DFT results

Task: estimate the PBEsol result for RaAu₂Cl₆ in #71.
Answer: heat of formation -1.04 eV/atom

Task: estimate the mBEEF result for Pb₂FeNbO₆ in #123.
Answer: heat of formation -1.88 eV/atom

Task: estimate the r2SCAN+D3(BJ)-ATM result for K₂Li₂ZrSe₄ in #21 (remark: doubtful: it includes the strain energy of another functional's geometry).
Answer: heat of formation -1.49 eV/atom

Task: estimate the LDA result for defect chalcopyrite zinc aluminum selenide.
Answer: heat of formation -0.80 eV/atom

Q: What does HSE06 give for Mn₂IrSn in #216 (remark: not the ground state)?
A: The heat of formation is -0.29 eV/atom.

Q: What does r2SCAN+rVV10+SOC give for CsBaBr₃ in #62?
A: The heat of formation is -2.52 eV/atom.

Q: What does r2SCAN+rVV10 give for TePI in P3m1?
A: The heat of formation is -0.06 eV/atom.

Q: What does PET-OMat-S (machine-learned potential) give for MgNi2Si2 in I4/mmm?
A: The heat of formation is -0.40 eV/atom.

Task: estimate the HSE06 result for Cu₂InScSe₃S in #1.
Answer: heat of formation -0.91 eV/atom

Q: What does PET-MAD-S 1.6 (machine-learned potential) give for TiZr₂N in #71?
A: The heat of formation is -1.01 eV/atom.

Task: estimate the PBEsol result for BaPdAs in #187.
Answer: heat of formation -0.95 eV/atom

Task: estimate the RPA@PBEsol result for HfN (hafnium mononitride) in #189 (remark: doubtful: it includes the strain energy of another functional's geometry).
Answer: heat of formation -1.46 eV/atom
Experiment gives HfN (NaCl type, Fm-3m) a formation enthalpy of -369.4 kJ/mol, or -1.914 eV/atom.

Task: estimate the WC result for Ni₂Ge (dinickel germanide) in #194.
Answer: heat of formation -0.31 eV/atom
As measured, Ni2Ge (Pnma) has a formation enthalpy of -26.3 kcal/mol (298 K).

Q: What does rev-vdW-DF2 give for Li₃AgTe in #176 (remark: doubtful: it includes the strain energy of another functional's geometry)?
A: The heat of formation is -0.49 eV/atom.

Q: What does r²SCAN give for Ag3CeBi2 in P-3m1?
A: The heat of formation is -0.31 eV/atom.

Q: What does r²SCAN give for SnCd₂Te₃ in #31?
A: The heat of formation is -0.40 eV/atom.

Q: What does WC give for LaY₂LuO₆ in #156?
A: The heat of formation is -3.64 eV/atom.

Q: What does LDA give for NaAgF₄ in #140 (remark: doubtful: it includes the strain energy of another functional's geometry)?
A: The heat of formation is -1.88 eV/atom.

Q: What does PBEsol give for NaLuRuH₆ in #216?
A: The heat of formation is -0.53 eV/atom.

Q: What does MACE-MPA-0 (machine-learned potential) give for Ti₂Pt₃Ga in #123?
A: The heat of formation is -0.81 eV/atom.

Q: What does AM05 give for InAg₂Bi in #59 (remark: doubtful: it includes the strain energy of another functional's geometry)?
A: The heat of formation is 0.05 eV/atom.

Task: estimate the r²SCAN result for Sr₂AuAs in #160.
Answer: heat of formation -1.04 eV/atom

Task: estimate the vdW-DF-cx result for Al2Si2O7 in C2/m.
Answer: heat of formation -3.00 eV/atom
Experiment gives Al2Si2O7 (metakaolinite) a formation enthalpy of -792.7 kcal/mol (298 K).

Task: estimate the r²SCAN result for Li₂Be₂PAs in #187.
Answer: heat of formation -0.60 eV/atom